Computed values

Crystal & Symmetry & Functional & Computed band gap [eV] \\
\hline
orthorhombic NbPd8V & Cmmm & WC & 0.00 \\